Relaxed structures from a DFT study of interstitial Be at the As core of the 90° Shockley partial in GaAs (F-43m)

They can include metastable forms and reference structures, such as a clean host or a free molecule. Learned potentials proposed many of the starting structures, and made any amorphous part.

The defect in the dipole's cell (As288BeGa288, charge +1, net moment 1 μB), relaxed in r2SCAN:
577
Lattice="19.6274 -19.6999 0.0151 21.968 19.6999 -0.0305 0 0 16.0337" pbc="T T T"
As 15.685 -13.53 0.011
As 22.625 -13.541 0.006
Ga 18.009 -12.706 0.011
As 10.985 -10.242 0.021
As 17.974 -10.247 0.008
Ga 20.296 -9.433 0.006
As 20.326 -6.976 0.007
As 27.201 -6.998 0.002
Ga 22.643 -6.157 0.004
Ga 29.505 -6.212 0.022
Ga 8.593 -6.106 0.017
Ga 15.709 -6.133 0
As 29.558 -3.755 0.018
As 8.502 -3.653 0.015
As 22.759 -3.697 0.005
Ga 3.806 -2.863 0.011
Ga 18.192 -2.867 0.002
Ga 25.077 -2.872 -0.002
As 18.533 -0.424 0.002
Ga 1.104 0.415 0.019
As 35.449 2.824 0.002
As 21.143 2.869 -0.003
As 14.361 2.999 -0.01
Ga 16.643 3.749 0
Ga 23.472 3.703 -0.005
Ga 37.761 3.711 -0.014
As 30.609 6.098 0.024
As 16.712 6.184 0.006
As 23.585 6.159 -0.005
Ga 19.004 6.989 -0.002
Ga 25.911 6.978 0.001
Ga 32.94 6.973 0.004
As 12.134 9.404 -0.012
As 19.022 9.435 0.002
As 25.945 9.437 -0.006
Ga 14.43 10.196 0.027
Ga 21.316 10.265 -0.007
Ga 28.264 10.27 0.01
As 21.277 12.719 -0.011
As 28.245 12.731 -0.011
Ga 16.685 13.457 -0.008
Ga 23.578 13.545 -0.014
As 23.47 16 -0.024
Ga 18.846 16.795 -0.021
As 3.445 -0.414 0.075
Ga 7.907 0.398 0.057
Ga 30.575 3.604 0.086
As 14.404 12.634 0.071
Ga 31.868 -3.034 0.218
Ga 13.888 0.618 0.269
As 32.422 -0.644 0.731
Ga 11.644 0.61 1.301
As 34.72 -0.621 1.742
Ga 12.181 -6.04 1.94
As 12.242 -3.561 1.85
Ga 24.313 0.421 1.941
As 10.971 2.929 1.894
Ga 8.705 7.005 1.945
As 16.986 -16.816 2.007
Ga 19.292 -15.984 2.013
As 19.175 -13.533 2.01
As 26.047 -13.51 1.988
Ga 14.477 -12.735 2.013
Ga 21.482 -12.715 2.008
As 14.471 -10.255 2.007
As 21.443 -10.261 2.007
As 28.307 -10.264 1.99
Ga 30.616 -9.517 2.003
Ga 9.815 -9.374 2.026
Ga 16.809 -9.426 2.013
Ga 23.746 -9.436 2.007
As 30.606 -7.09 2.011
As 16.843 -6.961 2.018
As 23.77 -6.985 2.007
As 9.829 -6.887 2.013
Ga 19.182 -6.151 2.012
Ga 26.075 -6.181 2.003
As 5.022 -3.666 2.022
As 19.305 -3.692 2.018
As 26.163 -3.724 2.001
Ga 35.104 -3.042 2.008
Ga 21.641 -2.861 2.005
Ga 28.467 -2.943 2.017
Ga 14.687 -2.804 1.978
As 28.781 -0.483 1.956
As 21.963 -0.412 1.99
Ga 17.501 0.411 2.033
Ga 39.272 0.429 1.968
As 4.239 2.871 1.997
As 17.718 2.868 2.005
As 24.634 2.869 1.989
Ga 34.153 3.574 2
Ga 20.02 3.697 2.004
Ga 27.002 3.667 1.998
Ga 6.494 3.751 1.959
Ga 13.214 3.817 1.968
As 27.087 6.138 1.999
As 34.105 6.077 1.99
As 13.272 6.235 2.002
As 20.131 6.152 2.002
Ga 15.575 6.98 2.011
Ga 22.437 6.987 2.001
Ga 29.426 6.954 2.034
As 15.581 9.415 2.027
As 22.47 9.444 1.999
As 29.463 9.438 2.008
Ga 17.869 10.236 2.008
Ga 24.781 10.274 1.998
As 17.83 12.684 2.007
As 24.758 12.733 1.992
Ga 20.112 13.522 1.995
Ga 27.073 13.576 1.996
As 20.002 15.975 1.982
Ga 22.281 16.816 1.978
As 21.957 19.273 1.982
Ga 32.89 -6.314 2.117
Ga 7.342 -2.787 2.061
As 15.211 -0.397 2.06
Ga 4.646 0.424 2.063
As 31.707 2.768 2.13
As 32.855 -3.883 2.241
As 7.029 -0.337 2.201
Ga 31.024 0.388 2.451
As 11.756 -0.358 3.631
Ga 11.193 -2.743 3.91
As 38.076 -0.43 3.911
Ga 27.642 0.392 3.911
Ga 35.695 0.409 3.873
Ga 9.86 3.798 3.923
As 9.848 6.229 3.941
As 20.443 -16.824 4.014
Ga 22.736 -15.996 4.019
As 15.683 -13.54 4.008
As 22.62 -13.546 4.014
Ga 18.008 -12.714 4.011
Ga 24.913 -12.725 4.007
As 10.986 -10.251 4.018
As 17.977 -10.256 4.011
As 24.867 -10.279 4.008
Ga 27.163 -9.484 3.999
Ga 13.311 -9.373 3.998
Ga 20.298 -9.439 4.01
As 27.159 -7.051 4.007
As 20.33 -6.983 4.01
As 13.326 -6.889 3.98
Ga 29.467 -6.343 4.014
Ga 22.644 -6.157 4.008
Ga 15.686 -6.102 4.019
Ga 8.671 -5.989 4.021
As 29.458 -3.927 4.005
As 36.235 -3.773 4.031
As 22.759 -3.701 4.005
As 15.779 -3.639 4.029
As 8.699 -3.486 4.028
Ga 3.78 -2.875 4.015
Ga 25.073 -2.882 4.001
Ga 18.162 -2.847 4.019
As 3.442 -0.421 4.015
As 25.342 -0.427 3.978
Ga 1.126 0.421 3.992
Ga 14.055 0.397 4.046
Ga 20.867 0.419 4.027
As 28.146 2.822 4.022
As 14.287 2.869 3.956
As 21.155 2.87 4.005
As 35.421 2.856 3.982
As 7.575 2.996 3.988
Ga 16.582 3.682 4.002
Ga 23.485 3.701 3.996
Ga 37.76 3.701 3.972
As 16.683 6.136 4.013
As 23.596 6.163 4.001
Ga 12.138 7.012 4.003
Ga 18.981 6.959 4.005
Ga 25.922 6.993 3.997
Ga 32.942 6.961 3.993
As 12.13 9.438 4.011
As 19.01 9.411 4.007
As 25.967 9.461 3.998
Ga 14.438 10.189 4.04
Ga 21.304 10.25 4.003
Ga 28.29 10.317 3.995
As 21.269 12.705 3.998
As 28.304 12.797 3.994
Ga 16.686 13.476 4.019
Ga 23.567 13.534 3.993
As 23.453 15.987 3.984
Ga 18.848 16.815 3.979
As 18.521 -0.405 4.078
Ga 30.558 3.605 4.116
As 30.602 6.097 4.067
As 14.421 12.618 4.082
Ga 31.668 -3.055 4.242
Ga 8.07 0.608 4.287
As 31.149 -0.648 4.767
Ga 10.309 0.599 5.326
As 28.85 -0.631 5.77
As 34.781 -0.485 5.921
Ga 39.251 0.417 5.925
As 10.942 2.921 5.905
As 16.966 -16.823 6.008
Ga 19.28 -15.996 6.016
As 19.162 -13.54 6.02
As 26.046 -13.507 6.025
Ga 14.524 -12.687 6.007
Ga 21.474 -12.723 6.02
As 21.435 -10.268 6.017
As 28.31 -10.265 6.003
As 14.492 -10.224 5.998
Ga 30.611 -9.49 6.031
Ga 9.822 -9.369 6.012
Ga 16.828 -9.415 6.011
Ga 23.738 -9.447 6.01
As 30.604 -7.059 6.041
As 16.859 -6.959 6.008
As 23.757 -6.998 6.014
As 9.829 -6.886 6.024
Ga 26.061 -6.21 6.013
Ga 19.194 -6.15 6.013
Ga 12.179 -6.038 6.002
As 26.125 -3.763 6.013
As 4.997 -3.694 6.011
As 19.318 -3.696 6.009
As 12.23 -3.556 6.003
Ga 28.424 -3.038 5.991
Ga 35.074 -2.953 6.016
Ga 21.653 -2.867 6.011
Ga 7.304 -2.806 6.011
As 21.986 -0.419 6.02
Ga 24.303 0.431 6.002
As 4.235 2.876 6.011
As 17.697 2.864 6.013
As 24.619 2.879 6.01
Ga 13.233 3.71 5.97
Ga 20.013 3.686 6.005
Ga 26.973 3.685 5.998
Ga 34.242 3.683 6.019
Ga 6.501 3.753 6.017
As 20.123 6.145 6.009
As 34.172 6.148 5.982
As 13.258 6.159 5.992
As 27.072 6.153 6.017
Ga 8.711 6.997 5.963
Ga 15.555 6.955 6.018
Ga 22.43 6.977 6.003
Ga 29.384 7.024 5.991
As 15.574 9.397 6.04
As 22.466 9.434 6.005
As 29.456 9.483 6.016
Ga 17.866 10.218 6.012
Ga 24.775 10.262 6
As 17.837 12.665 6.011
As 24.747 12.719 5.996
Ga 20.113 13.527 6
Ga 27.059 13.556 5.99
As 20.003 15.985 5.987
Ga 22.285 16.825 5.987
As 21.974 19.285 5.962
Ga 32.897 -6.292 6.095
Ga 14.643 -2.775 6.055
As 6.749 -0.399 6.093
Ga 4.468 0.414 6.052
Ga 17.324 0.42 6.073
As 31.922 2.807 6.112
As 32.86 -3.856 6.178
As 14.931 -0.328 6.197
Ga 32.555 0.418 6.451
As 10.198 -0.385 7.636
Ga 10.815 -2.768 7.911
As 25.5 -0.432 7.943
Ga 27.893 0.383 7.915
Ga 35.932 0.373 7.88
Ga 9.875 3.768 7.925
As 20.433 -16.826 8.024
Ga 22.726 -15.998 8.025
As 15.681 -13.528 8.019
As 22.626 -13.541 8.023
Ga 18.012 -12.702 8.028
Ga 24.91 -12.682 8.016
As 10.987 -10.216 8.031
As 17.975 -10.244 8.022
As 24.881 -10.24 8.016
Ga 13.33 -9.39 8
Ga 20.299 -9.432 8.021
Ga 27.186 -9.443 8.006
As 20.327 -6.975 8.023
As 27.202 -6.995 8.018
As 13.359 -6.926 7.986
Ga 22.645 -6.156 8.02
Ga 29.506 -6.207 8.038
Ga 8.593 -6.104 8.028
Ga 15.713 -6.129 8.014
As 36.224 -3.795 8.005
As 8.503 -3.652 8.031
As 15.834 -3.677 8.011
As 22.762 -3.697 8.019
As 29.559 -3.749 8.034
Ga 3.806 -2.862 8.028
Ga 18.194 -2.865 8.017
Ga 25.081 -2.876 8.014
As 18.534 -0.422 8.018
As 38.228 -0.44 7.963
Ga 1.104 0.415 8.036
Ga 20.854 0.42 8.002
As 28.174 2.833 7.983
As 35.467 2.821 7.989
As 7.631 2.878 7.998
As 21.143 2.869 8.014
As 14.361 2.999 8.007
Ga 30.567 3.586 8.023
Ga 16.643 3.749 8.017
Ga 23.471 3.704 8.011
Ga 37.776 3.71 7.997
As 9.843 6.201 7.962
As 16.712 6.184 8.023
As 23.578 6.16 8.014
Ga 12.14 6.976 7.993
Ga 19.003 6.99 8.015
Ga 25.898 6.984 8.013
Ga 32.979 7.013 7.952
As 12.133 9.407 8.006
As 19.022 9.436 8.019
As 25.941 9.442 8.013
Ga 14.428 10.202 8.044
Ga 21.316 10.265 8.009
Ga 28.254 10.285 8.015
As 21.278 12.719 8.006
As 28.242 12.741 8.006
Ga 16.684 13.462 8.008
Ga 23.578 13.546 8.002
As 23.47 16 7.993
Ga 18.846 16.793 7.995
As 3.445 -0.414 8.092
Ga 7.907 0.399 8.073
As 30.622 6.1 8.056
As 14.401 12.642 8.087
Ga 31.861 -2.995 8.234
Ga 13.888 0.618 8.286
As 32.41 -0.592 8.747
Ga 11.645 0.61 9.318
As 34.711 -0.613 9.754
As 12.243 -3.559 9.867
As 10.971 2.93 9.911
As 16.986 -16.818 10.024
Ga 19.293 -15.986 10.03
As 19.173 -13.534 10.027
As 26.048 -13.509 10.004
Ga 14.546 -12.677 10.034
Ga 21.482 -12.716 10.025
As 21.441 -10.263 10.023
As 28.307 -10.262 10.006
As 14.477 -10.218 10.023
Ga 30.616 -9.512 10.02
Ga 9.819 -9.363 10.04
Ga 16.826 -9.413 10.03
Ga 23.744 -9.44 10.024
As 30.604 -7.083 10.029
As 16.848 -6.95 10.035
As 23.766 -6.99 10.023
As 9.83 -6.881 10.029
Ga 26.07 -6.189 10.02
Ga 19.187 -6.146 10.029
Ga 12.184 -6.036 9.957
As 5.022 -3.664 10.041
As 19.308 -3.688 10.034
As 26.155 -3.735 10.02
Ga 28.457 -2.957 10.037
Ga 35.097 -3.036 10.023
Ga 21.644 -2.86 10.02
Ga 14.689 -2.803 9.995
As 28.781 -0.507 9.981
As 21.97 -0.411 10.003
Ga 17.502 0.412 10.049
Ga 24.324 0.416 9.954
Ga 39.271 0.426 9.987
As 4.239 2.871 10.014
As 17.719 2.868 10.021
As 24.636 2.866 10.005
Ga 27.008 3.649 10.016
Ga 34.236 3.564 10.006
Ga 20.02 3.697 10.021
Ga 6.495 3.751 9.976
Ga 13.214 3.818 9.985
As 27.065 6.125 10.015
As 34.083 6.079 10.004
As 13.272 6.236 10.018
As 20.128 6.152 10.02
Ga 8.706 7.007 9.962
Ga 15.575 6.982 10.027
Ga 22.431 6.988 10.019
Ga 29.364 7.005 10.049
As 15.58 9.417 10.042
As 22.468 9.445 10.017
As 29.46 9.47 10.022
Ga 17.868 10.238 10.024
Ga 24.777 10.278 10.015
As 17.829 12.685 10.023
As 24.757 12.736 10.01
Ga 20.112 13.522 10.012
Ga 27.071 13.579 10.015
As 20.002 15.975 9.999
Ga 22.281 16.816 9.995
As 21.956 19.273 10
Ga 32.886 -6.299 10.131
Ga 7.343 -2.787 10.078
As 15.212 -0.396 10.076
Ga 4.647 0.423 10.08
As 31.757 2.952 10.123
Be 31.738 5.382 10.087
As 7.03 -0.336 10.218
As 32.845 -3.864 10.253
Ga 31.007 0.427 10.508
As 11.756 -0.358 11.648
Ga 11.194 -2.744 11.929
As 38.072 -0.432 11.929
Ga 27.633 0.357 11.937
Ga 35.687 0.398 11.889
Ga 9.86 3.799 11.94
As 20.441 -16.824 12.033
Ga 22.735 -15.996 12.036
As 15.679 -13.543 12.036
As 22.621 -13.546 12.03
Ga 18.011 -12.713 12.029
Ga 24.913 -12.725 12.024
As 17.976 -10.256 12.03
As 24.867 -10.28 12.025
As 10.991 -10.219 12.04
Ga 27.163 -9.484 12.016
Ga 13.325 -9.358 12.03
Ga 20.299 -9.441 12.028
As 27.158 -7.051 12.026
As 20.328 -6.985 12.028
As 13.329 -6.879 11.999
Ga 29.466 -6.336 12.034
Ga 22.642 -6.161 12.026
Ga 15.691 -6.098 12.039
Ga 8.671 -5.989 12.043
As 29.46 -3.921 12.028
As 36.231 -3.77 12.045
As 22.754 -3.706 12.022
As 15.781 -3.635 12.047
As 8.699 -3.486 12.046
Ga 3.78 -2.874 12.033
Ga 25.066 -2.892 12.02
Ga 18.165 -2.846 12.035
As 3.441 -0.421 12.032
As 25.331 -0.44 11.995
Ga 1.125 0.42 12.01
Ga 20.871 0.418 12.041
As 28.133 2.789 12.041
As 35.428 2.85 12.021
As 14.287 2.869 11.973
As 21.156 2.87 12.021
As 7.575 2.996 12.005
Ga 16.581 3.682 12.019
Ga 23.486 3.699 12.014
Ga 37.766 3.694 11.992
As 16.682 6.136 12.029
As 9.848 6.229 11.958
As 23.592 6.162 12.017
Ga 12.138 7.013 12.02
Ga 18.979 6.96 12.023
Ga 25.913 6.996 12.019
As 12.129 9.44 12.027
As 19.009 9.412 12.023
As 25.964 9.463 12.015
Ga 21.303 10.251 12.021
Ga 28.284 10.321 12.024
As 21.268 12.706 12.016
As 28.304 12.798 12.013
Ga 16.684 13.478 12.034
Ga 23.566 13.535 12.011
As 23.452 15.987 12.002
Ga 18.846 16.814 11.995
As 18.524 -0.404 12.093
Ga 14.055 0.397 12.064
As 30.617 6.082 12.059
Ga 32.981 7.012 12.083
Ga 14.437 10.192 12.054
As 14.419 12.622 12.093
Ga 30.545 3.543 12.213
Ga 31.673 -3.044 12.268
Ga 8.071 0.608 12.304
As 31.129 -0.65 12.808
Ga 10.309 0.599 13.343
As 28.829 -0.632 13.82
As 34.775 -0.489 13.943
Ga 39.247 0.416 13.943
As 10.942 2.92 13.922
As 16.963 -16.825 14.033
Ga 19.277 -15.997 14.035
As 19.162 -13.541 14.038
As 26.046 -13.508 14.042
Ga 14.524 -12.688 14.04
Ga 21.474 -12.724 14.036
As 21.434 -10.27 14.035
As 28.309 -10.266 14.02
As 14.492 -10.225 14.025
Ga 30.61 -9.491 14.048
Ga 16.828 -9.416 14.033
Ga 23.736 -9.449 14.028
As 16.858 -6.959 14.027
As 23.754 -7 14.032
As 9.829 -6.887 14.044
Ga 19.193 -6.151 14.031
Ga 26.058 -6.213 14.031
Ga 12.179 -6.038 14.026
As 26.119 -3.768 14.034
As 4.997 -3.695 14.029
As 19.316 -3.697 14.027
As 12.23 -3.556 14.022
Ga 28.415 -3.037 14.013
Ga 35.077 -2.955 14.036
Ga 21.651 -2.868 14.029
Ga 7.303 -2.807 14.029
As 21.982 -0.42 14.037
Ga 24.298 0.428 14.02
As 4.235 2.876 14.028
As 17.697 2.864 14.029
As 24.619 2.876 14.026
Ga 13.233 3.71 13.987
Ga 20.014 3.686 14.022
Ga 26.975 3.679 14.023
Ga 6.501 3.753 14.034
As 20.123 6.145 14.026
As 27.075 6.147 14.018
As 34.171 6.146 14.045
As 13.258 6.159 14.008
Ga 8.711 6.996 13.98
Ga 15.554 6.956 14.034
Ga 22.431 6.976 14.022
As 22.466 9.434 14.022
As 29.461 9.471 14.028
Ga 17.865 10.218 14.028
Ga 24.776 10.262 14.021
As 17.836 12.664 14.026
As 24.747 12.718 14.014
Ga 20.112 13.527 14.018
Ga 27.06 13.554 14.012
As 20.002 15.986 14.004
Ga 22.283 16.825 14.004
As 21.972 19.285 13.979
Ga 9.823 -9.37 14.056
As 30.603 -7.061 14.059
Ga 32.899 -6.303 14.113
Ga 14.644 -2.775 14.074
As 6.749 -0.4 14.11
Ga 4.468 0.414 14.07
Ga 17.325 0.42 14.089
Ga 34.239 3.678 14.054
Ga 29.388 7.01 14.109
As 15.573 9.398 14.054
As 32.868 -3.87 14.194
As 14.932 -0.328 14.214
As 31.925 2.795 14.191
Ga 32.545 0.401 14.487
As 10.198 -0.386 15.653
Ga 10.814 -2.769 15.929
Ga 27.87 0.4 15.929
Ga 35.927 0.382 15.898
Ga 9.875 3.767 15.941
As 20.433 -16.826 16.041
Ga 22.726 -15.998 16.042
Ga 24.909 -12.683 16.033
As 24.88 -10.241 16.034
Ga 13.321 -9.403 16.033
Ga 27.185 -9.445 16.024
As 13.358 -6.934 16.006
As 36.227 -3.8 16.023
As 15.833 -3.68 16.029
As 25.485 -0.428 15.969
As 38.223 -0.438 15.981
Ga 20.851 0.42 16.02
As 28.178 2.844 16.006
As 7.631 2.877 16.014
As 9.842 6.2 15.979
Ga 12.14 6.974 16.01
